the reaction Ti(N(CH3)2)2(Cp)* → Ti(N(CH3)2)(Cp)* + N(CH3)2* on Si-terminated C49-TiSi2(021) (axes a < c < b) by rev-vdW-DF2 (remark: the saddle has no imaginary mode on a rigid slab) → Ti-N distance in the transition state (breaking bond) 2.63 Å, net Bader charge on the adsorbate in the transition state -0.46 e, zero-point correction to the forward barrier -0.02 eV
reaction Ti(N(CH3)2)(NH2)* → Ti(N(CH3)2)* + NH2* on N/Ti-terminated TiN(100) by rev-vdW-DF2 (remark: the saddle has no imaginary mode on a rigid slab) → Ti-N distance in the transition state (breaking bond) 3.37 Å, net Bader charge on the adsorbate in the transition state -0.29 e, zero-point correction to the forward barrier -0.01 eV